With HSE, we obtain for orthorhombic CsPo (Pbam) (+2% (001) biaxial strain) a longest Po bond length in the first coordination shell of 2.980 angstrom and a lattice strain Δd/d0 of the (001) planes of -0.716 %.

With r²SCAN, we obtain for orthorhombic Rb2CuPo2 (Ibam) (+0.5% (001) biaxial strain) a longest Po bond length in the first coordination shell of 2.714 angstrom and a lattice strain Δd/d0 of the (001) planes of -0.284 %.